First-principles data

r2SCAN meta-GGA run on Nb2O2F3 [C2/c, No. 15] finished: E_form = -3.03 eV/atom